Simulation summary

According to r2SCAN, PdAl2 in Fm-3m has a calculated band-gap energy of 0.00 eV.
At the WC level, Ag2LiSbS4 in I-42m (remark: doubtful: the gap is so narrow that the bands may be inverted) shows an electron effective mass m* of 0.11 m₀.
According to TASK, Ga2Si2O7 in C2/m (uniaxial strain ε = -3.6% along [001]) has a directional harmonic mean hole mass ⟨1/mh*⟩⁻¹ of 1.686 m₀.
According to PBEsol, RuFeP2 in P21/m ((001) plane strained biaxially by +1%) has a distance from Ru to its farthest first-shell neighbor of 2.484 Å and an out-of-plane strain normal to (001) of -0.815 %.
According to PBEsol, Ta3V3N10 in Amm2 has a volume of 11.6 Å3/atom.
According to r2SCAN, Mg4ZnSe5 in R-3m has a volume of 20.1 Å3/atom.
At the EAM (force field) level, NiCo6Ag in P4/mmm (remark: without LO-TO splitting) shows a maximum zone-center phonon frequency (no LO-TO splitting) of 294 cm-1.
At the PET-OMat-S (machine-learned potential) level, Mo3Co2NiSi3 in P3m1 (uniaxial strain ε = -2% along [1-100]) shows an elastic strain energy of 1.534 meV atom⁻¹ and a uniaxial stress (tension positive) of -1.758 GPa.